Computed values

BaSrAl4S8 [C222], +2% biaxial strain in the (100) plane by PET-MAD-S 1.6 (machine-learned potential) => average volume per atom 25.6 Å3/atom
Hf4BP3 [Pm-3m], at 6 GPa by MS1 => average volume per atom 16.2 Å3/atom
VMo2TaS8 [P3m1] by r2SCAN+rVV10 => average volume per atom 18.4 Å3/atom
CoTe [I4/m, no. 87] by r2SCAN+SOC => average volume per atom 19.2 Å3/atom
F6MoPb [P312, no. 149], uniaxial strain ε = +1.5% along [0001] by CHGNet 0.3.0 (machine-learned potential) => average volume per atom 17.8 Å3/atom
Cl6HgNa2Sn [R3, no. 146] by WC => average volume per atom 26.0 Å3/atom
As4CdGa4Se [R3m, no. 160], uniaxial strain ε = +1% along [11-20] by hybrid DFT (HSE06) => average volume per atom 24.0 Å3/atom
GeK2Rb2SiZn2 [Cm, no. 8], ordering with Cm symmetry, 50% of pairs unlike by DFT (r2SCAN) => average volume per atom 32.6 Å3/atom
AsCMo2 [Pmm2, no. 25] by DFT (PBEsol) => average volume per atom 13.0 Å3/atom
Ga2HfMg2Rh2Zr [P-4m2, no. 115] by DFT (PBEsol) => average volume per atom 16.9 Å3/atom
Co3Pd2Pt3 [P3m1, no. 156] by r2SCAN+rVV10 => average volume per atom 13.6 Å3/atom
RuAl2 [Fm-3m] by hybrid DFT (HSE06) => average volume per atom 16.3 Å3/atom
HgPb2STe2 [I4/mmm, no. 139], under an applied pressure of 4.5 GPa by DFT (r2SCAN) => average volume per atom 28.7 Å3/atom
Ag3Pt2 [I4/mmm, no. 139] by EAM (force field) => average volume per atom 15.7 Å3/atom
HfSe6Sn2 [R-3, no. 148], (0001) in-plane biaxial strain of -1% by HSE06+D3 => average volume per atom 26.4 Å3/atom
C4NbSiTi2 [P3m1, no. 156] by N12 => average volume per atom 12.2 Å3/atom